Calculations on zinc blende AlN co-doped with 37.5% Mg and 12.5% Mo on the cation sites (cell and ions relaxed to zero stress, single Al₂₄Mg₁₈Mo₆N₄₈ SQS cell) with DFT (PBEsol) (remark: not checked against measurements) yield a cell parameter a of 4.546 Å.